BiSc₃(BO₃)₄ (R32, No. 155) | r2SCAN | energy of formation: -3.0 eV/atom
Sn(CO3)2 (P21/c) | r2SCAN | energy above competing phases: 33 meV/atom
Ga2SbO5 (Cmcm) | r2SCAN+rVV10 | net moment: 0.0 μB/atom
NaSr₄GaAs₂Te₃ (P2/m, No. 10) | r2SCAN+rVV10 | density: 4.63 g/cm³ | cohesive energy: 3.79 eV/atom